## tetragonal BTO, Cu atom occupying a Ti lattice site
DD-RSH-CAM results
remark: the perfect host is probably unstable at 0 K
distance between Cu and its nearest neighbor O in the -1 charge state: 2.07 Å
off-centre displacement of the Cu atom at charge -1: 0.16 Å
distance between Cu and its nearest neighbor O in the -2 charge state: 2.06 Å
off-centre displacement of the Cu atom at charge -2: 0.09 Å
distance between Cu and its nearest neighbor O in the -3 charge state: 2.16 Å
off-centre displacement of the Cu atom at charge -3: 0.04 Å